## Co2ZrGa in P63/mmc, No. 194
r²SCAN results
number of 4p electrons per gallium atom in filled states: 2.6
occupied Ga 4p band center relative to the Fermi level: -2.96 eV

## Rb3Bi3SnS8 in R-3m, No. 166
r²SCAN+rVV10 results
number of 4p electrons per rubidium atom in filled states: 6.0
VBM-referenced center of mass of the occupied Rb 4p partial DOS: -10.50 eV
number of 6s electrons per bismuth atom in filled states: 2.0
VBM-referenced center of mass of the occupied Bi 6s partial DOS: -9.52 eV
number of 6p electrons per bismuth atom in filled states: 2.1
number of 5s electrons per tin atom in filled states: 1.2